Calculated properties

Formula  Symmetry  Case  Theory  Calculated smallest direct gap [eV]
AlInCTe  R3m, rhombohedral  (11-20) face, 7.7 Å thick film  LDA  1.076